{"compound": "monoclinic Ta₂PdAuAl₂", "space_group": "C2/m", "method": "WC", "density of states within about 0.2 eV of the Fermi level [states/eV per atom]": 0.587}
{"compound": "ZrMoZn4", "space_group": "F-43m", "system": "+1% biaxial strain in the (111) plane", "method": "HSE06 hybrid DFT", "volume [Å³/atom]": 15.4}
{"compound": "tetragonal La₆Pb₃O₂", "space_group": "I4/mmm", "method": "DFT-LDA", "density of states within about 0.4 eV of the Fermi level [states/eV per atom]": 0.594}
{"compound": "Cd3Mg2SeTe4", "space_group": "I-4m2", "system": "at 4 GPa", "method": "r2SCAN meta-GGA", "remark": "without LO-TO splitting", "highest zone-center phonon [cm-1]": 294}